First-principles data

According to HSE06 on r2SCAN geometries, an O atom (bonded to 2 Ga and 1 Zn; 3.33 Å from the defect) at interstitial H (charge -1; as a hydroxyl; nearest metals Zn at 2.6 Å, In at 2.8 Å, Ga at 2.9 Å, Ga at 2.9 Å and In at 3.1 Å) in amorphous InGaZnO4 of low density (5.53 g/cm³) (remark: such values missed their lab check; a learned potential made the glass; it may ionize in a larger cell; metals trap two of the electrons, and in HSE06 such forms are almost never as stable as charge +1) has an oxygen-17 quadrupolar coupling C_Q of 5.00 MHz. At the r2SCAN meta-GGA level, an O atom (neighbours Ga at 1.82 Å (which has 4 O), Zn at 1.92 Å (4 O), In at 2.15 Å (4 O); 2.68 Å from the defect) at an O vacancy (charge +2; the missing O was bonded to 2 Ga and 1 Zn; nearest metals Zn at 2.6 Å, Ga at 3.0 Å, Zn at 3.1 Å, Ga at 3.1 Å and In at 3.1 Å) in amorphous In-Ga-Zn oxide (In:Ga:Zn = 1:1:4) (remark: such values missed their lab check; a learned potential made the glass; includes a lasting rearrangement of the glass) shows an oxygen-17 quadrupolar coupling C_Q of 4.60 MHz and an asymmetry parameter η of the electric field gradient tensor of 0.27. At the LAK on r2SCAN geometries level, an O atom (bonded to 1 Ga and 3 Zn; 2.91 Å from the defect) at an O vacancy holding one H (charge -1; as H on metal; the missing O was bonded to 1 In and 2 Zn; nearest metals Zn at 1.9 Å, Zn at 2.2 Å, In at 2.4 Å, In at 2.8 Å and Zn at 3.1 Å) in amorphous mixed oxide of indium, gallium and zinc in the atomic proportions 2:1:3 (remark: such values missed their lab check; a learned potential made the glass; it may ionize in a larger cell; metals trap two of the electrons, and in HSE06 such forms are almost never as stable as charge +1) shows an oxygen-17 quadrupolar coupling C_Q of -3.21 MHz. According to HSE06 on r2SCAN geometries, an O atom (bonded to 3 In and 1 Zn; 3.94 Å from the defect) at interstitial H (charge -1; as a hydroxyl; nearest metals Zn at 2.4 Å, Zn at 2.5 Å, Zn at 2.8 Å, In at 2.9 Å and Ga at 2.9 Å) in amorphous mixed oxide of indium, gallium and zinc in the atomic proportions 1:3:2 (remark: such values missed their lab check; a learned potential made the glass; metals trap two of the electrons, and in HSE06 such forms are almost never as stable as charge +1) has an oxygen-17 quadrupolar coupling C_Q of 3.32 MHz. According to HSE06 on r2SCAN geometries, an O atom (bonded to 1 In and 3 Zn; 3.13 Å from the defect) at an O vacancy (charge 0; the missing O was bonded to 2 In and 2 Zn; nearest metals Zn at 1.6 Å, Zn at 1.8 Å, In at 1.9 Å, In at 2.8 Å and Zn at 2.9 Å) in a-InZnO (In:Zn = 1:3) (remark: such values missed their lab check; a learned potential made the glass) has an oxygen-17 quadrupolar coupling C_Q of 3.63 MHz. According to r2SCAN meta-GGA, an O atom (bonded to 2 Ga and 1 Zn; 3.06 Å from the defect) at interstitial H (charge -1; as H on metal; nearest metals Ga at 1.5 Å, Ga at 1.8 Å, Ga at 3.0 Å, Ga at 3.1 Å and Ga at 3.2 Å) in amorphous Ga-Zn oxide (Ga:Zn = 5:1) (remark: such values missed their lab check; a learned potential made the glass; usually not the lowest form at this charge) has an oxygen-17 quadrupolar coupling C_Q of -4.70 MHz and an asymmetry parameter η of the electric field gradient tensor of 0.62. At the LAK on r2SCAN geometries level, an O atom (bonded to 3 In and 1 Ga; 3.94 Å from the defect) at interstitial H (charge +1; as a hydroxyl; nearest metals In at 2.7 Å, In at 2.8 Å, In at 2.9 Å, In at 3.0 Å and In at 3.1 Å) in amorphous In-Ga-Zn oxide (In:Ga:Zn = 4:1:1) (remark: such values missed their lab check; a learned potential made the glass; includes a lasting rearrangement of the glass) shows an oxygen-17 quadrupolar coupling C_Q of 3.23 MHz. At the LAK on r2SCAN geometries level, an O atom (bonded to 3 In at 2.04 to 2.15 Å) in a-In2O3 (defect-free, melt-quenched sample 2) (remark: such values missed their lab check; a learned potential made the glass) shows an oxygen-17 quadrupolar coupling C_Q of 4.60 MHz. According to r2SCAN meta-GGA, an O atom (bonded to 1 Ga and 3 Zn; 3.19 Å from the defect) at interstitial H (charge -1; as a hydroxyl; nearest metals Zn at 2.4 Å, Zn at 2.5 Å, Zn at 2.6 Å, In at 2.8 Å and Zn at 3.1 Å) in amorphous mixed oxide of indium, gallium and zinc in the atomic proportions 1:1:2 (remark: such values missed their lab check; a learned potential made the glass; it may ionize in a larger cell; metals trap two of the electrons, and in HSE06 such forms are almost never as stable as charge +1) has an oxygen-17 quadrupolar coupling C_Q of 3.96 MHz and an asymmetry parameter η of the electric field gradient tensor of 0.86. At the r2SCAN meta-GGA level, an O atom (bonded to 1 In, 1 Ga and 2 Zn; 2.50 Å from the defect) at an O vacancy holding one H (charge +1; as H on metal; the missing O was bonded to 2 In, 1 Ga and 1 Zn; nearest metals In at 2.0 Å, In at 2.2 Å, Zn at 2.5 Å, Ga at 2.8 Å and Zn at 3.6 Å) in amorphous mixed oxide of indium, gallium and zinc in the atomic proportions 5:1:3 (remark: such values missed their lab check; a learned potential made the glass; the structure isn't a minimum in HSE06) shows an oxygen-17 quadrupolar coupling C_Q of -3.22 MHz and an asymmetry parameter η of the electric field gradient tensor of 0.83. At the LAK on r2SCAN geometries level, an O atom (neighbours In at 2.07 Å (which has 4 O), In at 2.14 Å (6 O), In at 2.17 Å (6 O); 1.89 Å from the defect) at an O vacancy holding one H (charge +1; as H on metal; the missing O was bonded to 3 In; nearest metals In at 2.1 Å, In at 2.1 Å, In at 2.1 Å, Ga at 3.5 Å and In at 3.8 Å) in amorphous mixed oxide of indium, gallium and zinc in the atomic proportions 3:1:1 (remark: such values missed their lab check; a learned potential made the glass) shows an oxygen-17 quadrupolar coupling C_Q of 3.99 MHz and an asymmetry parameter η of the electric field gradient tensor of 0.78. At the LAK on r2SCAN geometries level, an O atom (bonded to 1 In and 2 Ga; 2.65 Å from the defect) at an O vacancy holding two H (charge 0; as two H on metals; the missing O was bonded to 1 In, 1 Ga and 2 Zn; nearest metals In at 1.9 Å, Ga at 2.0 Å, Zn at 2.1 Å, Zn at 2.2 Å and Zn at 3.6 Å) in amorphous mixed oxide of indium, gallium and zinc in the atomic proportions 2:1:1 (remark: such values missed their lab check; a learned potential made the glass; the sign means little, as η is near 1) shows an oxygen-17 quadrupolar coupling C_Q of 4.10 MHz. At the HSE06 on r2SCAN geometries level, an O atom (bonded to 2 In, 1 Ga and 1 Zn; 2.80 Å from the defect) at an O vacancy (charge +2; the missing O was bonded to 1 In and 2 Ga; nearest metals Ga at 2.6 Å, In at 2.7 Å, Ga at 2.8 Å, Zn at 3.3 Å and Ga at 3.3 Å) in amorphous mixed oxide of indium, gallium and zinc in the atomic proportions 2:1:2 (remark: such values missed their lab check; a learned potential made the glass) shows an oxygen-17 quadrupolar coupling C_Q of -2.59 MHz.